1. vanadium sulfide (VS2), isolated sheet: PBE net magnetic moment μ 0.32 Bohr magnetons per atom
2. LuNi5 intermetallic (P6/mmm, #191), -2.4% equibiaxial strain in (11-20): revPBE net magnetic moment μ 0.18 Bohr magnetons per atom
3. chromium titanium niobium nitride (CrTi4NbN6) (P-3m1, #164), +1% [0001] uniaxial strain: LDA net magnetic moment μ 0.17 Bohr magnetons per atom
4. iron aluminum oxide (Fe3AlO6) (R3, #146), -0.8% [0001] uniaxial strain: PBE net magnetic moment μ 0.50 Bohr magnetons per atom
5. MoReS7SeW2, isolated sheet: PBEsol net magnetic moment μ 0.06 Bohr magnetons per atom
6. Fe2NiB3 (Cmcm): PBE net magnetic moment μ 0.24 Bohr magnetons per atom
7. BaCr2O8Si2 (P-3m1, #164): PBE+U net magnetic moment μ 0.00 Bohr magnetons per atom
8. Mn6IrNiN2 (Fm-3m): PW91 net magnetic moment μ 1.82 Bohr magnetons per atom